First-principles data

| compound | theory | remark | thermochemical reaction threshold ΔE(0 K) [eV] |
|---|---|---|---|
| electron-induced dipolar dissociation of gaseous MoO2(NH2) into O⁻ and MoO(NH2)⁺ | r²SCAN-D4//ωB97X-D3(BJ) | not checked against measurements | 13.02 |